Simulation summary

freestanding Hf0.5Zr0.5O2 membrane with (100) faces and 6 cation layers, derived from the polar oIII polymorph (Pca2_1), polarization along the c axis, alternating Hf/Zr layers, bare surfaces; r2SCAN on r2SCAN+rVV10 geometries (remark: not checked against measurements; it may have no barrier to the lower form; only metastable); surface energy σ (mean of both faces) 1.6 J/m2; energy measured from that of the bulk P21/c monoclinic structure 479.6 meV per cation; E_vac at the face with positive polarisation charge referenced to E_vac at the face with negative polarisation charge -0.20 eV
freestanding HfO2 membrane with (010) faces and 2 cation layers, derived from the polar oIII polymorph (Pca2_1), polar axis [001], F-substituted surfaces, 2 O per 26 Å² on each face exchanged for 2 F apiece; PBEsol on r2SCAN+rVV10 geometries (remark: not checked against measurements; it may have no barrier to the lower form; only metastable); surface energy σ (mean of both faces, relative to the crystal and free HF and H2O at 0 K) -0.8 J/m2; relative energy (references: monoclinic P21/c bulk, free HF and free H2O, 0 K) -616.8 meV per cation
a free-standing (112) film of 8 cation layers cut from tetragonal (P42/nmc) ZrO2, indexed on a 3.6 × 3.6 × 5.2 Å cell, with 1 × (O replaced by NH) on each face per 37 Å² cell; one-shot HSE06 on r2SCAN+rVV10 orbitals and geometries (remark: not checked against measurements); surface energy σ (mean of both faces, relative to the crystal and free NH3 and H2O at 0 K) 1.9 J/m2; relative energy (references: monoclinic P21/c bulk, free NH3 and free H2O, 0 K) 648.1 meV per cation